Computed values

Compound	Symmetry	Case	Method	Result
AgLa2Y intermetallic	I-4m2	fixed MgLa2Y cell	r²SCAN	ρ × λ parallel to the c axis 12.67 10⁻¹⁶ Ω m²
Ta4CuAgAl6 intermetallic	C2/m	-	GGA-PBEsol	formation energy per atom -0.2 eV per atom
Ti5NbAl2C4	P3m1	-	HSE12s	average volume per atom 13 Å^3/atom
AlB2N3	Cm	-	LDA (VWN)	calculated bandgap 2.6 eV